Relaxed structures from a DFT study of a Ge vacancy near the interface of SiO2 on Si0.5Ge0.5(001) strained to Si

They can include metastable forms and reference structures, such as a clean host or a free molecule. Learned potentials proposed many of the starting structures, and made any amorphous part.

A periodic cell (Ge87H12O138Si178, charge +1, net moment 1 μB), relaxed in HSE06:
415
Lattice="10.8886 10.8886 0 -10.8886 10.8886 0 0.5626 0.159 30.5215" pbc="T T T"
O -8.038 8.156 0.16
O 2.853 8.155 0.159
O -2.526 2.665 0.281
O -2.529 13.556 0.279
Si 1.688 7.073 0.602
Si -6.965 9.312 0.646
Si 3.929 9.311 0.639
Si -6.493 15.037 0.635
Si 4.397 15.043 0.635
Si 1.686 17.963 0.602
Si -9.576 12.101 0.725
Si 1.314 12.102 0.715
Si -3.398 7.335 0.806
Si -1.757 9.104 0.765
Si -3.613 12.42 0.777
Si 7.276 12.419 0.779
Si -3.39 18.227 0.782
Si -1.753 19.993 0.755
Si -1.453 3.773 0.863
Si -1.453 14.666 0.854
Si 2.806 5.396 1.885
Si 2.805 16.291 1.887
Si -2.582 5.481 2.038
Ge -5.289 8.221 1.973
Ge 0.124 8.218 1.976
Ge 5.613 8.216 1.953
Si -8.096 10.855 2.035
Si 2.802 10.861 2.022
Si -2.587 16.376 2.021
Ge 0.121 19.108 1.976
Si -2.613 10.821 2.139
Si 8.278 10.813 2.134
Ge -5.189 13.669 2.056
Ge 5.702 13.672 2.053
Ge 0.102 2.614 2.189
Ge 0.105 13.513 2.176
Ge 4.198 6.765 3.324
Ge 4.172 17.661 3.348
Si 1.534 4.069 3.395
Si 1.479 9.539 3.437
Ge -6.687 12.268 3.375
Ge 4.201 12.276 3.371
Si 1.529 14.968 3.393
Ge -1.191 17.678 3.448
Si -3.89 4.139 3.488
Ge -1.176 6.785 3.454
Si -9.422 9.533 3.452
Si -4.017 9.549 3.495
Si 6.87 9.545 3.487
Si -3.89 15.037 3.477
Ge 9.61 12.147 3.583
Ge -1.275 12.166 3.575
Si -2.592 8.188 4.807
Si 2.863 8.171 4.76
Si -8.017 13.642 4.807
Si 2.872 13.656 4.801
Ge -5.341 16.32 4.841
Ge 5.547 16.327 4.837
Si -2.605 19.075 4.812
Si 2.819 19.054 4.801
Si -2.587 2.748 4.882
Ge 0.182 5.381 4.862
Ge 0.138 10.807 4.928
Ge -5.37 10.891 4.882
Ge 5.526 10.896 4.871
Si -2.589 13.66 4.875
Ge 0.163 16.278 4.856
Ge 0.127 21.679 4.953
Ge -3.921 6.815 6.232
Ge 1.579 6.798 6.236
Si -6.753 9.505 6.228
Si 4.141 9.521 6.216
Ge -9.353 12.253 6.239
Ge 1.535 12.268 6.227
Si -6.703 14.969 6.24
Si 4.172 14.994 6.233
Ge -3.935 17.708 6.243
Si -1.23 4.062 6.259
Si -1.28 9.484 6.271
Ge -3.934 12.272 6.262
Ge 6.941 12.262 6.279
Si -1.24 14.972 6.269
Ge 1.487 17.697 6.288
Si -1.317 20.37 6.3
Si -2.581 5.407 7.624
Ge -5.327 8.207 7.634
Ge 0.148 8.165 7.634
Ge 5.551 8.222 7.639
Si -8.073 10.828 7.642
Si -2.601 10.853 7.65
Si 2.836 10.863 7.631
Ge 5.569 13.687 7.646
Si -2.61 16.297 7.65
Ge 0.148 2.735 7.67
Si 2.89 5.408 7.672
Si 8.272 10.847 7.693
Ge -5.332 13.648 7.664
Ge 0.138 13.632 7.662
Si 2.852 16.317 7.662
Ge 0.015 19.039 7.745
Ge -1.234 6.769 9.03
Si -3.943 9.533 9.048
Si 1.522 9.517 9.031
Ge -6.723 12.224 9.017
Ge 4.144 12.304 8.997
Si 1.51 14.985 9.049
Si 1.55 4.068 9.056
Ge 4.24 6.802 9.096
Si 6.887 9.547 9.101
Ge -1.253 12.225 9.062
Ge 9.617 12.245 9.081
Si -3.918 14.974 9.064
Si 6.983 14.987 9.051
Ge 4.191 17.704 9.07
Si 1.472 20.392 9.057
Ge -1.458 17.681 9.216
Ge 0.163 5.393 10.447
Si -2.591 8.163 10.393
Si 2.87 8.215 10.449
Ge -5.337 10.877 10.444
Ge 5.52 10.967 10.428
Si -7.996 13.622 10.439
Ge 0.148 10.829 10.46
Si -2.61 13.609 10.459
Si 2.859 13.668 10.451
Si 8.296 13.662 10.482
Ge 0.119 16.309 10.454
Ge 5.609 16.315 10.463
Ge -5.152 16.386 10.54
Si 2.832 19.095 10.463
Ge 0.097 21.705 10.473
Si 7.949 8.143 10.69
Ge 1.566 6.781 11.84
Si -1.28 9.472 11.799
Si 9.521 9.47 11.841
Si -6.733 9.571 11.849
Si 4.235 9.556 11.818
Ge 1.588 12.216 11.83
Si -1.225 14.924 11.824
Si -6.619 14.975 11.823
Si -1.22 4.089 11.87
Ge -3.88 6.811 11.867
Ge -9.338 12.228 11.852
Ge -3.975 12.264 11.884
Ge 6.913 12.309 11.885
Si 4.223 14.975 11.855
Ge 1.53 17.666 11.867
Ge 5.96 8.168 12.803
Ge 0.206 2.76 13.24
Si 2.977 5.415 13.211
Ge 0.088 8.121 13.197
Ge -5.316 8.242 13.186
Si -2.656 10.777 13.165
Si 8.261 10.866 13.2
Ge 0.057 19.026 13.202
Si -2.538 5.424 13.282
Si -8.029 10.88 13.32
Si 2.918 10.865 13.317
Ge 0.198 13.58 13.275
Si 2.923 16.304 13.258
Ge -5.351 13.657 13.354
Ge 5.557 13.704 13.375
Si -2.403 16.113 13.433
Ge 4.487 6.87 14.391
Si 1.506 9.436 14.53
Ge -1.264 12.097 14.493
Ge 9.65 12.192 14.517
Si 1.642 4.092 14.619
Si 6.948 9.506 14.572
Si 1.612 14.947 14.633
Ge 4.268 17.745 14.629
Si 1.457 20.339 14.557
Ge -1.236 6.791 14.743
Si -3.974 9.524 14.654
Si 7.027 15.05 14.735
Ge -6.727 12.269 14.825
Ge 4.183 12.283 14.818
Si -3.912 14.985 14.759
Ge -1.247 17.701 14.761
Si 2.946 8.131 15.814
Si 0.09 10.699 15.861
Si 10.953 10.743 15.865
Si -2.485 13.512 15.943
Ge 0.27 5.388 16.035
Si 8.393 13.578 15.964
Si 2.808 19.068 15.968
Ge -5.056 5.726 16.119
Ge 5.847 5.752 16.077
Si -2.627 8.232 16.069
Si 8.243 8.25 16.075
Ge 5.651 10.848 16.11
Ge 0.265 16.25 16.062
Si 3.029 2.996 16.205
Ge -5.263 10.871 16.163
Si 3.029 13.874 16.227
O -9.782 11.764 16.603
O 1.086 11.782 16.571
Si -0.772 3.628 17.224
Si -0.807 14.497 17.22
Si 4.249 4.623 17.301
Si 1.88 6.59 17.289
Si 4.015 9.567 17.289
Si -1.448 9.751 17.343
Si 9.446 9.758 17.348
Si -6.891 9.598 17.366
Si -3.572 12.046 17.406
Si 7.333 12.054 17.378
Si 4.247 15.496 17.353
Si 1.842 17.475 17.379
Si 0.827 2.014 17.722
O 2.317 2.671 17.696
Si 0.807 12.895 17.715
O 2.298 13.546 17.708
Ge -3.917 7.177 17.785
Ge 6.958 7.181 17.786
O 3.085 5.641 17.864
H 3.048 10.513 17.907
O -2.459 10.937 17.881
O 8.429 10.939 17.885
O 3.07 16.521 17.886
H -7.796 10.559 18.051
H -1.178 4.055 18.572
O 1.136 7.282 18.564
O -5.811 14.903 18.557
H -1.256 14.91 18.559
O 5.038 14.881 18.631
O -0.9 8.959 18.663
O -4.06 12.916 18.692
O 6.796 12.902 18.662
O 1.11 18.091 18.688
O -0.886 19.837 18.658
Si -5.525 8.551 18.896
Si 5.33 8.553 18.884
O 0.32 12.118 19.04
O 0.345 1.253 19.06
O -3.303 4.467 19.391
O -1.235 6.415 19.44
Si -0.203 7.679 19.378
Si -4.547 14.309 19.357
Si 6.351 14.293 19.361
O -3.313 15.366 19.428
Si -0.238 18.564 19.431
O -1.273 17.307 19.469
Si -2.814 6.011 19.648
O -4.927 9.849 19.72
O 5.914 9.857 19.708
Si -2.848 16.914 19.667
O -6.109 7.534 20.044
O 4.751 7.536 20.036
Si 0.046 1.26 20.645
Si 0.072 12.143 20.635
O -5.067 14.015 20.837
O 0.244 8.153 20.856
O 5.895 13.984 20.861
O 0.185 19.054 20.907
O -1.509 12.093 21.026
O 9.345 12.078 20.997
O 0.665 2.627 21.202
O -3.077 6.293 21.235
Si -5.211 10.413 21.219
Si 5.645 10.414 21.212
O -10.171 10.798 21.247
O 0.746 10.788 21.226
O 0.728 13.509 21.152
O -3.116 17.221 21.246
O -6.207 11.678 21.266
O 4.665 11.69 21.279
O -7.634 13.839 21.514
O 3.307 13.892 21.501
Si 4.578 7.678 21.647
Si -6.278 7.677 21.654
Si -6.167 13.232 21.716
Si 4.753 13.243 21.725
Si 0.09 9.434 21.832
O -3.806 10.902 21.818
O 7.057 10.881 21.809
O 1.616 4.972 21.929
O 1.63 15.874 21.907
Si 0.063 20.343 21.876
O 3.064 7.266 22.012
O 4.939 9.21 22.041
O 3.091 18.167 22.017
Si 1.794 3.353 22.087
O -5.907 9.206 22.052
O -1.497 9.692 22.051
O 9.37 9.716 22.114
Si -2.25 11.123 22.105
Si 8.604 11.14 22.105
Si 1.83 14.256 22.057
O -5.299 6.687 22.459
O 5.556 6.698 22.465
Si -3.811 6.108 22.677
Si -3.846 17.009 22.685
Si 2.354 6.079 22.847
Si 2.363 16.978 22.834
O -3.894 15.45 23.132
O -3.869 4.557 23.152
O 0.796 9.148 23.243
O -5.652 13.415 23.237
O 5.252 13.421 23.253
O 0.791 20.058 23.276
O 8.732 11.833 23.547
O 1.545 2.829 23.589
O 3.498 5.252 23.636
O -2.106 11.764 23.57
O 1.567 13.717 23.551
O 3.498 16.15 23.633
O 1.364 6.705 23.948
O -3.107 6.96 23.859
O 1.362 17.6 23.928
O -3.147 17.848 23.878
Si -4.662 14.379 24.083
Si 6.232 14.39 24.104
H 1.989 3.244 24.333
H 1.993 14.133 24.305
Si 0.694 8.085 24.449
Si 0.682 18.964 24.455
O -0.83 7.775 24.801
O -0.845 18.64 24.777
O -3.641 13.434 24.895
Si -2.771 12.075 24.999
Si 8.106 12.092 25.004
O 7.229 13.449 24.951
Si 3.947 5.101 25.168
Si -2.268 7.229 25.217
O -5.535 15.209 25.164
O 5.352 15.233 25.168
Si 3.939 16 25.167
Si -2.282 18.112 25.22
O 7.203 10.807 25.443
O -3.695 10.81 25.452
O 1.415 8.681 25.744
O 2.763 4.207 25.83
O 4.091 6.551 25.846
O 2.757 15.095 25.821
O 1.387 19.528 25.772
O 4.07 17.447 25.85
O -2.129 5.828 26.032
O -1.551 12.331 26.024
O 9.345 12.33 26.012
O -2.14 16.712 26.035
O -2.927 8.369 26.168
O 7.969 8.372 26.176
O -5.442 8.824 26.223
O 5.453 8.825 26.227
Si -4.001 9.553 26.434
Si 6.893 9.556 26.433
H -8.047 10.614 26.393
H 2.863 10.632 26.438
O 0.786 2.671 26.671
O 0.785 13.559 26.67
Si -6.331 7.658 26.931
Si 4.564 7.655 26.929
Si -8.732 9.439 26.944
Si 2.167 9.447 26.949
Si -0.711 2.229 27.14
Si 2.057 3.553 27.128
Si -0.711 13.116 27.147
Si 2.054 14.445 27.122
O -1.501 3.61 27.484
Si -1.888 5.19 27.499
O -1.497 14.499 27.492
Si -1.89 16.077 27.502
O -7.629 8.396 27.558
O 3.259 8.386 27.55
O -7.734 13.506 27.847
O 3.154 13.513 27.844
O -3.978 10.165 27.942
O 6.916 10.177 27.937
O -5.564 15.047 27.934
O 5.327 15.049 27.935
O -5.463 6.841 28.038
O 5.43 6.84 28.041
O 1.638 4.747 28.118
O 1.087 9.921 28.063
O 1.636 15.644 28.107
O 1.093 20.826 28.061
O -0.674 6.024 28.206
O -0.676 16.919 28.201
O -3.257 5.366 28.336
O -5.482 12.35 28.288
O 5.403 12.355 28.293
O -3.257 16.248 28.342
O -0.522 12.057 28.369
O 10.361 12.063 28.365
Si -6.292 13.723 28.534
Si 4.594 13.729 28.536
Si -4.839 16.343 28.609
Si 6.05 16.346 28.607
Si -4.718 11.118 29.019
Si 6.171 11.121 29.017
Si 0.6 5.519 29.076
Si 0.138 10.748 29.076
Si 11.027 10.757 29.073
Si 0.598 16.412 29.069
O -0.974 9.743 29.711
O 9.918 9.747 29.703
O 1.428 6.703 29.8
O 5.107 10.216 29.841
O 1.426 17.593 29.799
H -3.129 7.244 29.901
O -5.784 10.223 29.852
H -3.122 18.141 29.876
O -3.628 11.79 29.996
O 7.259 11.79 29.998
O -6.469 14.046 30.112
O 4.413 14.055 30.114
O 0.015 15.367 30.14
O 0.019 4.479 30.154
O 5.78 5.382 30.213
O 5.782 16.275 30.212
H 2.491 2.268 30.274
H 2.481 13.153 30.252
O -9.928 11.218 30.381
O 0.963 11.208 30.383

A periodic cell (Ge87H12O138Si178), relaxed in HSE06:
415
Lattice="10.8886 10.8886 0 -10.8886 10.8886 0 0.5626 0.159 30.5215" pbc="T T T"
O -8.016 8.153 0.156
O 2.858 8.16 0.15
O -2.52 2.678 0.276
O -2.509 13.548 0.274
Si 1.694 7.077 0.593
Si -6.945 9.31 0.649
Si 3.936 9.315 0.634
Si -6.49 15.035 0.628
Si 4.414 15.052 0.632
Si 1.705 17.964 0.602
Si -9.566 12.104 0.718
Si 1.325 12.099 0.702
Si -1.739 19.995 0.749
Si -3.389 7.332 0.804
Si -1.753 9.095 0.755
Si -3.6 12.416 0.77
Si 7.286 12.428 0.776
Si -1.434 14.659 0.85
Si -3.376 18.227 0.772
Si -1.452 3.787 0.865
Si 2.81 5.398 1.874
Ge 5.625 8.218 1.938
Si 2.828 16.293 1.886
Si -2.579 5.488 2.05
Ge -5.267 8.22 1.98
Ge 0.126 8.216 1.969
Si -8.077 10.86 2.024
Si 2.808 10.863 2.017
Ge -5.179 13.665 2.041
Si -2.568 16.373 2.005
Ge 0.14 19.113 1.967
Si -2.604 10.808 2.129
Si 8.293 10.82 2.123
Ge 5.715 13.682 2.052
Ge 0.114 2.628 2.174
Ge 0.125 13.507 2.171
Ge -6.683 6.766 3.349
Ge 4.207 6.766 3.306
Si 1.542 4.078 3.393
Si -9.397 9.536 3.441
Si 1.479 9.538 3.426
Ge -6.671 12.268 3.373
Ge 4.21 12.283 3.358
Si 1.558 14.96 3.382
Ge -1.17 17.674 3.429
Si -3.881 4.142 3.499
Ge -1.17 6.791 3.465
Si 6.883 9.55 3.469
Si -4.001 9.552 3.509
Si -3.874 15.03 3.456
Ge -1.255 12.143 3.557
Ge 9.626 12.159 3.569
Si 2.861 8.168 4.735
Si -8.023 8.174 4.783
Si -2.579 8.195 4.831
Ge 5.537 10.906 4.846
Si -8.006 13.647 4.797
Si -2.57 13.638 4.839
Si 2.886 13.649 4.807
Ge -5.326 16.318 4.813
Ge 0.198 16.276 4.827
Si -2.585 19.076 4.783
Si -2.57 2.753 4.882
Ge 0.189 5.383 4.869
Ge 0.15 10.799 4.935
Ge -5.352 10.905 4.895
Ge 5.556 16.314 4.864
Ge 0.153 21.695 4.928
Ge 1.586 6.808 6.234
Si -6.737 9.521 6.241
Si 4.135 9.534 6.166
Ge -9.338 12.261 6.237
Ge 1.549 12.259 6.237
Si -1.199 14.937 6.203
Si -6.691 14.976 6.219
Ge -3.914 17.703 6.205
Ge 1.556 17.683 6.24
Si -1.215 4.058 6.275
Ge -3.911 6.815 6.25
Si -1.267 9.496 6.301
Ge -3.915 12.294 6.272
Ge 6.957 12.258 6.265
Si 4.185 14.965 6.263
Si -1.282 20.372 6.255
Si -2.574 5.398 7.641
Ge -5.318 8.213 7.649
Ge 5.54 8.234 7.556
Si 2.85 10.843 7.631
Si -2.55 16.267 7.552
Ge 0.116 19.056 7.643
Ge 0.167 2.725 7.69
Si 2.9 5.411 7.653
Ge 0.164 8.165 7.659
Si 8.295 10.834 7.652
Si -8.052 10.86 7.66
Si -2.589 10.88 7.677
Ge 0.149 13.629 7.659
Ge 5.578 13.64 7.674
Ge -5.309 13.694 7.664
Si 2.86 16.301 7.677
Ge -1.23 6.766 9.048
Ge 4.25 6.824 9.037
Si 6.926 9.491 9.015
Ge 4.179 12.222 9.041
Ge -6.699 12.273 9.028
Si -3.876 15.037 9.028
Ge -1.296 17.644 9.017
Si 1.488 20.4 9.049
Si 1.573 4.08 9.061
Si -3.939 9.55 9.062
Si 1.542 9.518 9.062
Ge 9.622 12.216 9.078
Ge -1.253 12.27 9.099
Si 1.519 14.958 9.071
Si 6.988 14.966 9.062
Ge 4.197 17.7 9.079
Si 7.955 7.859 10.368
Si -2.588 8.171 10.404
Ge 5.572 10.839 10.447
Ge -4.918 16.684 10.441
Ge 0.168 5.383 10.462
Si 2.901 8.189 10.465
Ge 0.155 10.846 10.472
Ge -5.329 10.907 10.456
Si 2.874 13.621 10.455
Si 8.296 13.627 10.486
Si -7.915 13.717 10.468
Si -2.609 13.696 10.485
Ge 0.101 16.284 10.456
Ge 5.61 16.3 10.469
Si 2.83 19.094 10.466
Ge 0.049 21.636 10.487
Si 4.423 4.274 11.821
Si 9.392 9.279 11.774
Si -1.281 9.49 11.809
Si -6.733 9.583 11.843
Ge -9.326 12.24 11.824
Si -1.224 4.064 11.871
Ge -3.882 6.809 11.867
Ge 1.57 6.774 11.859
Si 4.35 9.393 11.882
Ge 1.577 12.223 11.871
Ge -3.976 12.316 11.888
Ge 6.912 12.256 11.882
Si 4.216 14.955 11.855
Si -1.385 15.119 11.908
Ge 1.513 17.66 11.857
Ge 0.183 2.713 13.241
Ge 5.921 7.899 13.181
Ge 0.081 8.121 13.202
Ge -5.32 8.246 13.18
Si 8.205 10.739 13.169
Si -2.659 10.813 13.165
Ge 0.118 13.671 13.234
Si 2.906 16.292 13.249
Ge 0.008 18.987 13.206
Si -2.542 5.411 13.277
Si 2.978 5.424 13.252
Si 2.953 10.803 13.315
Si -8.036 10.892 13.31
Si -2.809 16.552 13.333
Ge -5.323 13.739 13.372
Ge 5.549 13.667 13.361
Ge 9.614 12.096 14.464
Ge -1.278 12.152 14.493
Si 1.43 20.334 14.522
Si 1.625 4.059 14.607
Si 1.487 9.435 14.55
Si -3.979 9.54 14.639
Si 1.578 14.951 14.632
Ge 4.256 17.74 14.61
Ge -1.246 6.784 14.744
Ge 4.321 6.842 14.65
Si 6.93 9.471 14.678
Si 7.014 15.025 14.713
Ge -6.731 12.307 14.797
Ge 4.179 12.258 14.823
Si -3.887 15.07 14.778
Ge -1.289 17.677 14.796
Si 0.064 10.729 15.841
Si 8.374 13.522 15.909
Si 2.782 19.062 15.942
Si 0.049 21.605 15.863
Ge 0.266 5.376 16.032
Si 2.831 8.167 15.971
Si -2.504 13.562 15.95
Ge -5.073 5.711 16.098
Si -2.642 8.236 16.061
Si 8.277 8.254 16.147
Ge -5.271 10.895 16.139
Ge 0.232 16.254 16.072
Si 3.016 2.999 16.216
Ge 5.806 5.699 16.203
Ge 5.626 10.845 16.166
Si 3.006 13.866 16.204
O 1.082 0.884 16.565
O 1.083 11.768 16.584
Si -0.809 3.603 17.174
Si -0.807 14.491 17.245
Si -6.915 9.611 17.325
Si -1.462 9.759 17.33
Si 4.221 15.491 17.331
Si 4.211 4.587 17.408
Si 1.83 6.566 17.371
Si 3.984 9.601 17.38
Si 9.451 9.772 17.399
Si -3.579 12.068 17.388
Si 7.326 12.051 17.392
Si 1.815 17.47 17.366
Si 0.794 2.005 17.699
O 2.285 2.657 17.699
Si 0.807 12.889 17.721
O 2.298 13.541 17.701
Ge -3.955 7.183 17.764
Ge 6.945 7.189 17.817
O 3.037 5.614 17.937
O -2.474 10.947 17.867
O 8.439 10.964 17.923
O 3.056 16.525 17.869
H -7.823 10.569 18.011
H 3.07 10.566 18.048
H -1.268 4.029 18.508
H -1.244 14.898 18.592
O 5.006 14.875 18.617
O 1.09 7.224 18.66
O -0.908 8.965 18.655
O -4.08 12.915 18.688
O 6.796 12.92 18.666
O -5.907 14.838 18.692
O 1.098 18.093 18.686
O -0.874 19.869 18.721
Si -5.566 8.561 18.873
Si 5.338 8.559 18.921
O 0.316 1.232 19.035
O 0.341 12.11 19.055
O -3.346 4.481 19.404
O -1.293 6.424 19.447
Si -0.258 7.682 19.409
Si -4.565 14.286 19.394
Si 6.317 14.3 19.356
O -3.352 15.371 19.426
Si -0.241 18.561 19.448
O -1.29 17.314 19.484
Si -2.87 6.028 19.642
O -4.974 9.855 19.713
Si -2.868 16.915 19.677
O 5.939 9.853 19.752
O -6.143 7.538 20.026
O 4.756 7.541 20.074
Si 0.055 1.251 20.625
Si 0.054 12.136 20.64
O 0.165 8.16 20.893
O -4.998 13.957 20.899
O 5.852 13.986 20.855
O 0.192 19.027 20.933
O -1.533 12.076 21.005
O 9.361 12.092 21.015
O 0.711 2.611 21.159
O -3.117 6.318 21.234
Si -5.237 10.401 21.22
Si 5.657 10.416 21.247
O -10.167 10.784 21.228
O 0.686 13.504 21.182
O 0.723 10.788 21.252
O -6.23 11.666 21.31
O 4.657 11.678 21.301
O -3.121 17.197 21.267
O -7.595 13.865 21.529
O 3.271 13.868 21.513
Si -6.308 7.667 21.636
Si 4.585 7.683 21.681
Si 4.727 13.237 21.729
O -3.825 10.878 21.811
O 7.061 10.912 21.843
Si -6.147 13.22 21.753
O 1.623 4.973 21.908
Si 0.064 9.442 21.87
O 1.605 15.863 21.922
Si 0.066 20.337 21.871
O 3.064 7.281 22.04
O 3.061 18.158 22.003
Si 1.813 3.354 22.065
O -5.927 9.189 22.05
O 4.962 9.211 22.085
O -1.512 9.718 22.133
O 9.372 9.719 22.105
Si -2.279 11.14 22.11
Si 8.618 11.148 22.114
Si 1.8 14.245 22.074
O -5.34 6.669 22.447
O 5.554 6.692 22.499
Si -3.846 6.109 22.67
Si -3.847 17 22.705
Si 2.348 6.076 22.841
Si 2.343 16.975 22.834
O -3.881 4.554 23.136
O -3.895 15.445 23.169
O 0.804 9.145 23.263
O -5.654 13.403 23.285
O 5.23 13.426 23.256
O 0.79 20.073 23.279
O -2.16 11.844 23.549
O 1.535 2.829 23.563
O 3.486 5.248 23.635
O 8.763 11.826 23.564
O 1.546 13.713 23.573
O 3.483 16.153 23.632
O 1.342 6.684 23.941
O -3.157 6.959 23.864
O 1.35 17.606 23.931
O -3.139 17.848 23.889
Si -4.672 14.383 24.121
Si 6.223 14.39 24.094
H 1.972 3.241 24.312
H 1.991 14.125 24.318
Si 0.677 8.063 24.45
Si 0.683 18.977 24.456
O -0.857 7.762 24.762
O -0.844 18.663 24.788
O 7.225 13.446 24.933
Si -2.781 12.097 25.007
Si 8.108 12.093 25.006
O -3.663 13.451 24.965
Si 3.93 5.114 25.17
Si -2.289 7.222 25.203
O -5.552 15.227 25.184
O 5.353 15.242 25.16
Si 3.938 16.005 25.161
Si -2.275 18.118 25.227
O -3.681 10.809 25.444
O 7.202 10.809 25.442
O 2.745 4.222 25.832
O 4.072 6.569 25.837
O 1.38 8.628 25.77
O 2.764 15.091 25.817
O 4.067 17.452 25.848
O 1.398 19.538 25.77
O -2.135 5.823 26.018
O -1.539 12.335 26.012
O 9.334 12.335 26.029
O -2.121 16.718 26.04
O -2.927 8.365 26.166
O 7.967 8.373 26.185
O -5.439 8.829 26.213
O 5.453 8.83 26.227
Si -3.996 9.554 26.427
Si 6.894 9.56 26.435
H -8.034 10.622 26.389
H 2.83 10.607 26.38
O 0.786 2.671 26.671
O 0.793 13.558 26.676
Si -6.327 7.664 26.924
Si 4.561 7.66 26.925
Si -8.721 9.45 26.941
Si 2.151 9.432 26.937
Si -0.711 2.234 27.148
Si 2.056 3.554 27.129
Si -0.705 13.117 27.144
Si 2.062 14.448 27.121
O -1.496 3.618 27.487
Si -1.882 5.197 27.489
O 3.26 8.396 27.55
O -1.491 14.5 27.489
Si -1.882 16.079 27.506
O -7.621 8.405 27.555
O -7.726 13.504 27.831
O 3.163 13.52 27.844
O -3.97 10.166 27.933
O 6.92 10.183 27.936
O -5.555 15.041 27.93
O 5.337 15.056 27.929
O -5.455 6.847 28.028
O 5.427 6.834 28.028
O 1.641 4.737 28.132
O 1.091 9.93 28.057
O 1.645 15.655 28.095
O 1.105 20.841 28.057
O -0.66 6.036 28.177
O -0.671 16.918 28.213
O -3.247 5.378 28.329
O -5.481 12.344 28.286
O 5.412 12.363 28.285
O -3.254 16.25 28.336
O -0.525 12.056 28.363
O 10.368 12.07 28.373
Si -6.288 13.719 28.529
Si 4.605 13.736 28.534
Si -4.837 16.341 28.602
Si 6.059 16.354 28.6
Si -4.706 11.117 29.015
Si 6.176 11.13 29.015
Si 0.601 5.533 29.069
Si 0.136 10.748 29.073
Si 11.035 10.761 29.075
Si 0.612 16.412 29.071
O -0.972 9.737 29.699
O 9.928 9.744 29.693
O 1.435 6.718 29.783
O 5.109 10.227 29.835
O 1.442 17.59 29.8
H -3.125 7.237 29.9
O -5.761 10.215 29.851
H -3.105 18.145 29.865
O -3.61 11.793 29.98
O 7.264 11.802 29.994
O -6.469 14.046 30.104
O 4.428 14.062 30.111
O 0.04 15.352 30.134
H 2.49 2.259 30.247
O 0 4.512 30.151
O 5.781 5.383 30.205
H 2.492 13.137 30.228
O 5.794 16.283 30.203
O -9.925 11.215 30.387
O 0.959 11.209 30.38
